{"compound": "tetragonal Au1 Ga5 La1", "space_group": "P4/mmm", "system": "neutral V_Au center, 28 atoms per supercell, pure elements as reference", "method": "GGA-PBEsol", "energy of formation [eV]": 1.48}